Simulation summary

Experimentally, SnO2 (P42/mnm) has a band gap of 3.47 eV (298 K). Experimentally, SnO2 (rutile, P42/mnm) has a band gap of 3.7 eV. Experimentally, SnO2 (tetragonal, P42/mnm) has a density of 7 g/cm³. We ran HSEsol on SnO2 (Pbca) and found that its computed direct band gap is 3.28 eV, its computed energy gap including spin-orbit interaction is 3.28 eV, its ρ is 6.78 g cm⁻³ and its ΔE vs. competing phases is 61 meV per atom.
When orthorhombic AgScBr$_4$ (Cmmm) is calculated with HSEsol, the computed direct band gap is 2.66 eV, the ρ is 4.55 g cm⁻³ and the ΔE vs. competing phases is 47 meV per atom.